DFT results

AlH(CH3)2* → AlH(CH3)* + CH3* on the (111) face of Al3Sc, Al/Sc-terminated, with 4.3 N(CH3)2 nm⁻² preadsorbed, 1.16 nm² cell by rev-vdW-DF2 (remark: the barrier may be far too high, as the path may not begin at the reactant's lowest pose; the surface itself rearranges) => Al-C distance in the transition state (breaking bond) 2.32 Å, magnitude of the transition state's imaginary frequency (rigid slab) 156 cm-1, net Bader charge on the adsorbate in the transition state -0.80 e, zero-point correction to the forward barrier -0.03 eV